First-principles data

r²SCAN+SOC gives the (11-20) surface of WMo3Ru4 (space group P-6m2) (4.1 Å film) (remark: doubtful: it includes the strain energy of another functional's geometry) a surface energy γ of 2.81 J m-2.
HISS gives the (010) surface plane of CoNbP (space group Pnma, No. 62) (7.1 Å film) (remark: doubtful: it includes the strain energy of another functional's geometry) a surface energy γ of 2.90 J m-2.
GGA-PBEsol predicts that the (100) surface plane of CoRhScSi2 (space group I-4m2, No. 119) (3.8 Å film) has a surface energy γ of 2.21 J m-2.
vdW-DF3-opt2 predicts that the (100) surface plane of perovskite rubidium copper trifluoride (space group I4/mcm, No. 140) (11.8 Å film) (remark: doubtful: it includes the strain energy of another functional's geometry) has a surface energy γ of 0.47 J m-2.
r²SCAN+rVV10 gives the (100) surface plane of CrB-type YGe (8.5 Å film) (remark: doubtful: it includes the strain energy of another functional's geometry) a surface energy γ of 1.78 J m-2.
PET-MAD-S 1.6 (machine-learned potential) predicts that the (110) surface plane of Ir2HfMg (space group P4/mmm, No. 123) (9.1 Å film) has a surface energy γ of 2.16 J m-2.
HSE06 predicts that the (100) surface of TaAsO5 (space group P4/n) (6.6 Å film) has a surface energy γ of 1.01 J m-2.
HSE06 gives the (010) surface plane of ZrHfGe2 (space group Pmc2_1, No. 26) (16.0 Å film) (remark: doubtful: it includes the strain energy of another functional's geometry) a surface energy γ of 2.29 J m-2.
r²SCAN predicts that the (0001) surface plane of Cu2Ni (space group P-3m1, No. 164) (12.2 Å film) has a surface energy γ of 1.67 J m-2.
r²SCAN gives the (100) surface plane of AlAg (space group P4/mmm, No. 123) (10.0 Å film) a surface energy γ of 1.02 J m-2.
GGA-PBEsol gives the (11-20) surface plane of ScCsS2 (space group P6_3/mmc, No. 194) (9.6 Å film) a surface energy γ of 0.47 J m-2.
LAK gives the (11-20) surface plane of AlZnSbTe (space group R3m, No. 160) (6.5 Å film) (remark: doubtful: it includes the strain energy of another functional's geometry) a surface energy γ of 0.51 J m-2.
HSE06 predicts that the (101) surface plane of Mn5Nb4Ta (space group P4/mmm, No. 123) (8.9 Å film) (remark: doubtful: it includes the strain energy of another functional's geometry) has a surface energy γ of 3.64 J m-2.
MS-PBEl predicts that the (101) surface plane of PtIr5 (space group P4/mmm, No. 123) (10.6 Å film) (remark: doubtful: it includes the strain energy of another functional's geometry) has a surface energy γ of 2.81 J m-2.
HSE06 predicts that the (100) surface plane of VFrTe2 (space group C2/c, No. 15) (11.3 Å film) (remark: doubtful: it includes the strain energy of another functional's geometry) has a surface energy γ of 0.14 J m-2.
GGA-PBEsol predicts that the (100) surface of In3Al2AsSb4 (space group C2) (19.8 Å film) has a surface energy γ of 0.65 J m-2.
GGA-PBEsol predicts that the (001) surface plane of ZnAg6Au5 (space group Immm, No. 71) (6.0 Å film) has a surface energy γ of 1.15 J m-2.
vdW-DF-C09 predicts that the (110) surface plane of Ba2PoMnO6 (space group Fm-3m, No. 225) (5.8 Å film) (remark: not the ground state; doubtful: it includes the strain energy of another functional's geometry) has a surface energy γ of 1.26 J m-2.
GGA-PBEsol gives the (100) surface plane of Ti2HfSi2 (space group P4/mbm, No. 127) (6.9 Å film) a surface energy γ of 2.62 J m-2.
r²SCAN predicts that the (110) surface of K2Pd3Te4 (space group Fmmm) (11.4 Å film) has a surface energy γ of 0.60 J m-2.
GGA-PBEsol predicts that the (11-20) surface of Zr2Nb2C3 (space group R-3m) (4.8 Å film) has a surface energy γ of 2.98 J m-2.
HSEsol gives the (100) surface plane of Co3Mn (space group I4/mmm, No. 139) (8.6 Å film) (remark: doubtful: it includes the strain energy of another functional's geometry) a surface energy γ of 1.73 J m-2.
LDA gives the (10-11) surface plane of MgHfO3 (magnesium hafnate) (space group R-3, No. 148) (13.1 Å film) (remark: doubtful: it includes the strain energy of another functional's geometry) a surface energy γ of 1.72 J m-2.
HSE06 predicts that the (10-10) surface plane of Mo3V3Si2 (space group R32, No. 155) (7.8 Å film) (remark: doubtful: it includes the strain energy of another functional's geometry) has a surface energy γ of 3.07 J m-2.